Simulation summary

* H at a subsurface interstitial site of Ru(0001), 1.7 H atoms/nm², most stable site up to 2.15 Å deep: rev-vdW-DF2 H local vibrational mode (LVM) frequency, lowest of three, host frozen 694 1/cm, H vibrational frequency (second highest of three modes, frozen lattice) 1107 1/cm, highest of the three vibrational frequencies of H (host atoms fixed) 1111 1/cm
* α-quartz SiO2, interstitial H atom adjacent to a substitutional C impurity at the Si site (H(i)–C(Si)), charge +1, atom: C with 3 O at 1.28 to 1.29 Å, part of the defect: r²SCAN ΔSCF (remark: such values missed their lab check; less sure, as charge may have moved towards the hole) C 1s core-level binding energy shift relative to substitutional C on the Si site in charge state 0 1.11 eV, final-state screening term in ΔEB(C 1s) relative to C_Si(q = 0) -0.12 eV
* fully passivated Ge(100)-2×1 with one OH on each dimer atom along one side of the row and one H on each along the other, band of the bend of GeH bonded to three Ge (2 modes per cell) at the reacting site before the step O-H* + MoO2Cl2 → O-MoO2Cl* + HCl, 1.3 nm² cell: rev-vdW-DF2 (remark: not checked against measurements) infrared intensity per cell for polarization perpendicular to the surface 0.4 km/mol
* clean molybdenum (110) surface, reaction Mo(NtBu)2(NMe2)2 → Mo(NtBu)(NMe2)2* + NtBu* (Mo(NtBu)2(NMe2)2 = bis(tert-butylimido)bis(dimethylamido)molybdenum) at a full inhibitor layer of bis(dimethylamino)dimethylsilane (bound by SiMe2(NMe2)2 → SiC6H17N2* + ½ H2; 2.0 per nm²), less one molecule per cell,, 1.54 nm² cell: r²SCAN+rVV10 (remark: not checked against measurements; an unconfirmed saddle; the inhibitors move aside, over an unknown barrier) transition-state energy referenced to the reactants at infinite separation -1.38 eV, Ea from the adsorbed state 0.13 eV, inhibitor-induced shift in transition-state energy (inhibited minus uninhibited surface, each at its best site) 3.45 eV
* isolated neutral K–Au atom pair, lowest electronic state found, classical scattering by the repulsive part of the potential, by centre-of-mass energy: scalar-relativistic PBE0 (remark: not checked against measurements) transport cross-section σtr at E = 100 eV 4.41 Å², transport cross-section σtr at E = 300 eV 2.75 Å², transport cross-section σtr at E = 1000 eV 1.52 Å², transport cross-section σtr at E = 3000 eV 0.793 Å²
* amorphous InGaZnO4 of low density (5.53 g/cm³), Ga atom (bonded to 4 O at 1.84 to 1.87 Å) (the lower in coupling of 2 such), defect-free, quenched sample 4: r²SCAN with semicore states (remark: such values missed their lab check; a learned potential made the glass) ⁷¹Ga quadrupolar coupling constant C_Q -13.0 MHz
* gaseous Hdmamp, name: 1-dimethylamino-2-methyl-2-propanol: PBE0-D3(BJ)//ωB97X-D3(BJ) vertical ionization potential 8.30 eV, IP_ad 7.26 eV
* surface reaction SiI2OC(CH3)(CHC(CH3)(O))(ads) → SiIOC(CH3)(CHC(CH3)(O))(ads) + I(ads) on MnP-type RhSi(011) with Si termination (lattice parameters b < a < c): RPBE//rev-vdW-DF2 (remark: not checked against measurements) reaction energy at infinite separation of the adsorbed species -0.60 eV
* fcc Au, vacancy-assisted diffusion of substitutional vanadium on Au sites, path: the lowest for long-range travel: PBEsol (remark: this method missed its lab check) energy barrier to migration with the cell volume changed hydrostatically by -1.5% 1.270 eV, energy barrier to migration with the cell volume changed hydrostatically by +1.5% 1.160 eV, migration energy at -2% biaxial strain in the (111) plane for the most favorable orientation 1.265 eV, migration energy at +2% biaxial strain in the (111) plane for the most favorable orientation 1.200 eV, migration energy at -1% strain under uniaxial stress along [100], most favorable orientation 1.190 eV, migration energy at +1% strain under uniaxial stress along [100], most favorable orientation 1.156 eV
* stack of HfO2 (monoclinic, (010) orientation) between TiN(001) electrodes with its oxygen content raised by 3.7 atoms/nm², Ti atom (bonded to 1 O at 1.95 Å, 4 N at 2.04 to 2.26 Å and 1 C at 2.08 Å; bonded to the added C; in the electrode's outer plane) at C on N's site (in the electrode's outer plane) in a stack: r2SCAN (remark: one small model of the interface) Bader partial charge q of titanium (ground state) 2.00 e
* anatase-type TiO2 containing 1 oxygen vacancy and 2 Ti-site B for every 8 formula units, lowest arrangement found, stress-free, space group P1: DD-PBE0 on r²SCAN+rVV10 geometries (remark: not checked against measurements; the anatase cell is probably only metastable) calculated energy gap 3.92 eV
* adsorbed HBr on a bare monoclinic HfO2 (-111) surface, coverage 0.76 per nm², reacted: split into Br (on Hf) and H (on O), 1 Br-H bond opened: HSE06-D3//r²SCAN+rVV10 (remark: not checked against measurements; other products may be lower) adsorption energy with surface reaction, referenced to the gas-phase molecule (exothermic negative) -2.38 eV
* gas-phase reaction BiF3 → BiF2 + F: a collision-limit estimate on CCSD(T)//PBE0-D3(BJ) (remark: not checked against measurements) log10(k∞,max/s⁻¹) at 200 °C -29.8, log10(k∞,max/s⁻¹) at 300 °C -21.6, log10(k∞,max/s⁻¹) at 400 °C -15.9
* the reaction Ti(CH3)Cl* → TiCl* + CH3* on Si-terminated C49-TiSi2(021) (axes a < c < b): rev-vdW-DF2 (remark: this method puts whole depositions too far uphill) reaction energy at infinite separation of the adsorbed species -0.77 eV
* aqueous conversion of [RuO(HO2)2(O2)(H2O)] (trigonal bipyramidal, triplet, ligand bound by 3 O, protonated at O ×2) to [RuO(HO2)2(O2)(H2O)2] (octahedral, triplet, ligand bound by 3 O, protonated at O ×2), balanced by liquid water; ligand, in any protonation state: peroxide: PBE0-D3(BJ)/SMD//B3LYP-D4 with no outer waters (remark: not checked against measurements; a ligand is largely a radical, so the oxidation state is only formal) standard-state Gibbs free energy change (25 °C) 17.6 kJ/mol
* Ni2Si (Pnma), B on Si's site: r2SCAN Ω_rel (supercell size: 192 sites) -5.5 Å³, d_min(defect–Ni) 2.06 Å, off-centre displacement of the B defect atom from its site 0.14 Å, QTAIM charge of the B defect atom -0.19 e